DFT results

Calculations on a Si vacancy near the interface of nitrided SiO2 on Si(110) (2.7 Å into the Si from interface 1, at a site bonded to 4 Si) with HSE06 (remark: one site in one model; this method missed its lab check) yield a Fermi contact coupling of 29Si at the atom carrying the most spin, charge state -1 of -388.0 MHz.